Computed values

According to LC-ωPBE-D3(BJ)/SMD//B3LYP-D4, H3PO4-assisted hydrolysis of the Ge–Ge bond in the germanium cluster model Ge(GeH3)3-GeH3 in aqueous solution (direct reaction in 1 M etchant without forming an adduct, 3 extra explicit solvent waters) (remark: this method missed its lab check; in ωB97M-V/SMD it lies below a neighboring minimum, so is no barrier from that side) has a Gibbs free energy of the second transition state (H transfer) relative to the separated reactants at 25 °C of 168.1 kJ mol⁻¹. At the r²SCAN level, vacancy-assisted Li migration in nickel disilicide (space group Fm-3m, #225) (replacing silicon, with a silicon-site vacancy as its partner) (remark: not checked against measurements; may not be converged with the cell's size) shows an Eb(solute–vacancy), with Eb > 0 for attraction of -0.22 eV. At the r2SCAN+rVV10 level, polar orthorhombic (Pca21) Hf0.5Zr0.5O2 with La on 12.5% of the cation sites, Ti on 6.25% of the cation sites and compensating vacancies on 3.12% of the O sites (stress-free, one quasi-random Hf13Zr13La4Ti2O62 cell, single domain, axis 1 the long one and 3 along the polarization as counted from fluorite) (remark: not checked against measurements) shows a stiffness tensor element c44 of 64 GPa, a stiffness tensor element c55 of 56 GPa and a stiffness tensor element c66 of 83 GPa. According to r²SCAN, In on Si's site with added H near the interface of pseudomorphic Si0.75Ge0.25 on Si(001) (within Si0.75Ge0.25, 3.4 Å from interface no. 1) (remark: one site in one model; shallow levels aren't counted) has a stable charge state across the Si0.75Ge0.25 band gap of 0.00 e. According to HSE06, Zn_Al point defect close to the interface of amorphous Al2O3 on amorphous In3GaZn2O8 (1.3 Å into the amorphous Al2O3 from interface 1, at a site bonded to 4 O, Fermi level at the VBM of amorphous In3GaZn2O8, against hcp Zn and fcc Al) (remark: one site in one model; a hybrid's energy for a metal is a doubtful reference; not checked against measurements) has an E_f (q = 0) of 5.93 eV and an E_f (q = -1) of 6.84 eV. At the r²SCAN level, one oxygen atom introduced into the amorphous Ti47N33O20 structure (single-cell value, site of lowest energy, neighbors Ti (1.94 Å), Ti (1.99 Å), Ti (2.12 Å)) (remark: a most stable site has a host atom moved to another place, and a lower one may have been missed; a learned potential made the glass) shows a wavenumber of the lowest of three localised oxygen modes in a rigid host of 295 cm^-1, a frequency of the second-lowest of the three oxygen vibrational modes with the host held fixed of 394 cm^-1 and a ν_max of the three O modes (host fixed) of 524 cm^-1. At the r2SCAN on r2SCAN+rVV10 geometries level, a free-standing rutile (P42/mnm) TiO2(001) slab with 10 cation layers (2×2 cell, 4 × (O → 2 F) on each face, 84 Å² cell) (remark: not checked against measurements) shows a surface energy (mean of both faces, relative to the crystal and free HF and H2O at 0 K) of -0.2 J m-2, an energy of the exchange reaction between the bare film and HF, evolving H2O, per O replaced by 2 F (negative if exothermic) of -2.159 eV and a magnitude of the vacuum potential step across the slab of 0.02 eV. At the r²SCAN level, a Zn atom (bonded to 4 O; 3.21 Å from the defect) at an O vacancy (charge +2; the missing O was bonded to 4 Zn; nearest metals Zn at 2.4 Å, Zn at 2.5 Å, Zn at 2.7 Å, Zn at 2.8 Å and Zn at 3.2 Å) in non-crystalline Ga-Zn oxide of metal composition Ga:Zn = 1:2 (remark: not checked against measurements; a learned potential made the glass; without the cell's charged background, about 0.2 eV higher per unit of positive charge; with the core hole its sign may differ) shows an initial-state Zn 1s core-level shift (CLS) from the mean Zn binding energy in the defect-free film of -0.01 eV and an initial-state Zn 1s core-level binding energy shift relative to the same atom in the defect-free structure of 0.15 eV. According to r²SCAN, an O atom (bonded to 3 Ga; to 2 Ga without the defect; 2.75 Å from the defect) at interstitial H (charge -1; as H on metal; nearest metals Ga at 1.5 Å, Ga at 2.6 Å, Ga at 3.4 Å, Ga at 3.4 Å and Ga at 3.5 Å) in amorphous form of Ga2O3 (remark: such values missed their lab check; a learned potential made the glass; usually not the lowest form at this charge) has an electric quadrupole coupling constant C_Q of the O-17 nucleus of 4.50 MHz and a quadrupolar asymmetry of 0.63. According to transition-state theory with Eckart tunneling on CCSD(T)//ωB97X-D3(BJ), the gas-phase conversion of WO(CH3O)Cl3 to WO(CH3O)2Cl2 via protonolysis by CH3OH with release of HCl (remark: the same calculation in ωB97M-V missed its lab check on rates; overstated, as the saddle lies below the reactants; its basis overbinds saddles with such heavy atoms, so the barrier is probably too low) has a log₁₀[k∞(100 °C)/(cm³ molec⁻¹ s⁻¹)] of -13.4, a log₁₀[k∞(200 °C)/(cm³ molec⁻¹ s⁻¹)] of -13.6, a log₁₀[k∞(300 °C)/(cm³ molec⁻¹ s⁻¹)] of -13.8 and a log₁₀[k∞(400 °C)/(cm³ molec⁻¹ s⁻¹)] of -13.8. At the HSE06 level, In_Si close to the interface of the a-SiO2/a-InGaZnO4 heterostructure, model no. 2 (site in the amorphous SiO2 film, 0.3 Å off interface 1, CN = 4 (O)) (remark: one site in one model; this method missed its lab check) shows a defect level (0/-1) above EV of a-InGaZnO4 of 0.78 eV, an E_CBM(a-InGaZnO4) − ε(0/-1) of 1.84 eV, a defect level (0/-1) above EV of a-SiO2 of 2.24 eV and an E_CBM(a-SiO2) − ε(0/-1) of 5.24 eV. According to RPBE, W at the coincidence interface of Cu(111) with Ru(0001) (one solute atom per 0.72 nm², matched at 13:12 surface cells, rotated by 16.1°, Ru strained by -2.7% and -2.7%) (remark: the same calculation in r2SCAN missed its lab check; an idealized interface, with no sites tried inside the Ru; the conductor would break within itself first) has a ΔW_sep per solute atom (Rice-Wang), solute on the Ru fracture surface, negative for embrittlement of 0.94 eV. According to HISS, a Na atom occupying an Al lattice site in alpha-alumina (space group R-3c, #167) (spin-polarized, total moment 3 μB at charge state +1 and 2 μB at charge state 0) (remark: the spin is unsure; the carrier changes its orbital on the way; such barriers missed their lab check, and real ones can be far lower) has a classical barrier to hole trapping by the defect in charge state 0, from configuration-coordinate curves of 0.01 eV and a Marcus activation energy for hole capture by the defect in charge state 0 of 0.01 eV. According to LC-ωPBE-D3(BJ)/SMD//B3LYP-D4, Sc-N bond breaking by HCl(aq) in ScN modeled as a ScF2(H2O)-NHSc(OH)2(H2O) cluster (extra explicit H2O: 3, etchant: 1 mol/L, preassociated, pathway: metal binds incoming ligand first) (remark: this method missed its lab check; the metal has fewer neighbors than in many solids, so may react far more easily than its film; the metal may hold too few waters; ωB97M-V's barriers on metals are below measured ones; forms with a further bridge, which can be much lower, were left out) has a Gibbs free energy barrier at 25 °C (largest rise from the reactants or any preceding minimum) of 55.8 kJ mol⁻¹ and a common logarithm of the transition-state theory (TST) rate per bond per second with 1 molar pre-associated etchant at 25 °C of 3.0. At the RPBE on r2SCAN geometries level, a W atom occupying a Nb lattice site in niobium trialuminide (space group I4/mmm, #139) (remark: not checked against measurements) shows a solution energy of W relative to bulk W and bulk Nb of 1.08 eV. At the r2SCAN on HSE06 geometries level, Al on La's site next to Y on La's site in hexagonal La2O3 (space group P-3m1) (charge +1, spin 1/2, about C1 symmetry, nucleus: La with 7 O at 2.34 to 2.84 Å, 4.62 Å from the atom with the most spin) (remark: a lower, rearranged state exists) shows a spin-up minus spin-down electron count in the atom's Voronoi cell of 0.004 electrons.